Tl3InCl4 [Pmm2]
functional: HSE
theoretical least direct gap: 2.36 eV

BaSnP2Se6 [P21, monoclinic]
functional: HSE
theoretical least direct gap: 2.87 eV

KVW3O12 [P1, triclinic]
functional: HSE
theoretical least direct gap: 4.05 eV

KWO2N [Pbcm]
functional: HSE
theoretical least direct gap: 3.79 eV